{"compound": "TiGe2", "space_group": "Immm", "method": "PBE", "mean density of states in a window of roughly ±0.2 eV centred on EF [states/eV per atom]": 0.585, "mean Fermi speed [10⁵ m/s]": 5.389, "structural energy difference relative to the Fddd form [meV per atom]": 147.6}
{"compound": "Ga2 In1 N4 Sc1", "space_group": "P3m1", "system": "under uniaxial strain of +0.5% in the [0001] direction", "method": "CHGNet 0.3.0 (machine-learned potential)", "V/N [Å3/atom]": 13.5}
{"compound": "Sn2GeSi", "space_group": "P3m1", "system": "+1.5% biaxial strain in the (0001) plane", "method": "GFN1-xTB (tight binding)", "strain-induced change in total energy [meV per atom]": 4.141, "mean biaxial stress (tension positive) [GPa]": 1.604}
{"compound": "Al2 Ga1 In1 N4", "space_group": "I-4", "system": "under uniaxial strain of +1.2% in the [100] direction", "method": "LDA", "unit cell dimension c [Å]": 8.940, "D_calc [g/cm^3]": 5.305, "average nearest-neighbor distance [Å]": 1.920, "minimum first-shell distance around In [Å]": 2.116, "distance from In to its farthest first-shell neighbor [Å]": 2.116, "average lateral strain [%]": -0.425}